Task: estimate the RPBE//rev-vdW-DF2 result for Ir(CH2CHCH2)(CO)3(a) → Ir(CH2CHCH2)(CO)2(a) + CO(a) on the iridium (100) surface (remark: this method puts whole depositions too far uphill).
Answer: reaction energy (each species adsorbed separately) -0.59 eV

Task: estimate the r2SCAN+rVV10//rev-vdW-DF2 result for the reaction COOH* → CO2* + H* on Al/Ru-terminated RuAl(110) (remark: not checked against measurements; the slab's lower magnetic state isn't used).
Answer: reaction energy (each species adsorbed separately) -0.37 eV

Q: What does rev-vdW-DF2 give for CH3NCH2* → CH3NCH* + H* on the Al-terminated Ni2Al3(10-11) surface (remark: not checked against measurements)?
A: The reaction energy (each species adsorbed separately) is -0.11 eV.

Task: estimate the r2SCAN+rVV10//rev-vdW-DF2 result for the reaction ZrCp2Cl2* + AlI2* → ZrCp2Cl* + AlClI2* on Al-terminated D023-ZrAl3(110) (remark: this method puts whole depositions too far uphill).
Answer: reaction energy (each species adsorbed separately) -0.42 eV

Q: What does RPBE//rev-vdW-DF2 give for the reaction CH3O* → CH3* + O* on Co/Si-terminated CoSi2(110) (remark: not checked against measurements)?
A: The reaction energy (each species adsorbed separately) is -0.98 eV.

Task: estimate the r2SCAN+rVV10//rev-vdW-DF2 result for the reaction CH3OH* → CH3* + OH* on Rh(111) precovered with 11.9 F per nm² (1.01 nm² cell) (remark: not checked against measurements; the slab's lower magnetic state isn't used).
Answer: reaction energy (each species adsorbed separately) 1.24 eV